interstitial C near the interface of SiO2 on Si3N4, 1.3 Å into the amorphous SiO2 from interface 2, bonded to 1 N + 1 O + 1 Si at charge +2, bonded to 1 O + 2 Si at charge -2 by TASK (remark: one site in one model; one charge is only metastable; the defect moves or rebonds away from this site; its depth differs with its charge; the same calculation in HSE06 missed its lab check) -> E_t − E_v (+2/0), a-Si₃N₄ -0.75 eV, E_t − E_v (+1/0), a-Si₃N₄ -1.55 eV